HSE06+BSE run on CsBrF2 (R-3m) finished: binding energy of the lowest direct exciton = 3.921 eV
HSE06+BSE run on cubic KMnCl3 finished: binding energy of the lowest direct exciton = 1.190 eV, energy of the lowest bright exciton = 4.357 eV, refractive index at 589 nm with excitons = 1.805
HSE06+BSE run on C1 O1 Te1 (R3m), at 0.5 GPa finished: binding energy of the lowest direct exciton = 2.369 eV, energy of the lowest bright exciton = 3.228 eV
HSE06+BSE run on C1 Cs1 N1 (R3m) finished: binding energy of the lowest direct exciton = 2.489 eV, energy of the lowest bright exciton = 4.668 eV, refractive index at 589 nm with excitons = 1.674
HSE06+BSE run on C2H6N10O2 (P-1), +1% biaxial strain in the (001) plane finished: binding energy of the lowest direct exciton = 1.745 eV, energy of the lowest bright exciton = 3.380 eV, refractive index at 589 nm with excitons = 1.889
G0W0+BSE run on C8H6Te2 (P21/c) finished: binding energy of the lowest direct exciton = 0.696 eV, energy of the lowest bright exciton = 2.659 eV, refractive index at 589 nm with excitons = 2.218
HSE06+BSE run on XeC2O4F2 (C2/m), -4.5% biaxial strain in the (100) plane finished: binding energy of the lowest direct exciton = 3.828 eV
G0W0+BSE run on Br2 Cl1 Cs3 (P-3m1) finished: binding energy of the lowest direct exciton = 0.946 eV, energy of the lowest bright exciton = 6.445 eV, refractive index at 589 nm with excitons = 1.620